CuAu-I GaAlAs2 by LDA => lowest optical phonon frequency at Γ (imaginary shown as negative) 82.32 cm-1
boron antimonide, 2D sheet, +2% biaxial strain in its plane by SevenNet-0 (machine-learned potential) => lowest optical phonon frequency at Γ (imaginary shown as negative) 141.1 cm-1
palladium diphosphide (C2/c, no. 15), +1.5% biaxial strain in the (001) plane, other dimensions held by LDA => lowest optical phonon frequency at Γ (imaginary shown as negative) 119.2 cm-1
BaSrRu2O6 (barium strontium ruthenium oxide) (Fm-3m, no. 225) by SevenNet-0 (machine-learned potential) => lowest optical phonon frequency at Γ (imaginary shown as negative) -134.3 cm-1
InGaS2 (indium gallium sulfide) (P-6m2, no. 187) by PBE+D3 => lowest optical phonon frequency at Γ (imaginary shown as negative) 23.46 cm-1
ZnV2P4O14 (P-1, no. 2) by SevenNet-l3i5 (machine-learned potential) => lowest optical phonon frequency at Γ (imaginary shown as negative) -65.38 cm-1
KYZr2O6 (potassium yttrium zirconium oxide) (Amm2, no. 38) by PBE => lowest optical phonon frequency at Γ (imaginary shown as negative) -63.20 cm-1
rhombohedral bismuth selenide (R-3m, no. 166) by PBE+D3(BJ) => lowest optical phonon frequency at Γ (imaginary shown as negative) 43.55 cm-1
intermetallic Au5Bi (R32, no. 155) by PET-OMat-S (machine-learned potential) => lowest optical phonon frequency at Γ (imaginary shown as negative) 42.26 cm-1
intermetallic RuPt (P4/mmm, no. 123), +1.6% biaxial strain in the (001) plane by PBEsol => lowest optical phonon frequency at Γ (imaginary shown as negative) 162.9 cm-1
LaAu (Cmcm), -0.5% biaxial strain in the (001) plane by r2SCAN => lowest optical phonon frequency at Γ (imaginary shown as negative) 61.02 cm-1
aluminum bromide, 2D sheet by PET-OMat-S (machine-learned potential) => lowest optical phonon frequency at Γ (imaginary shown as negative) 64.17 cm-1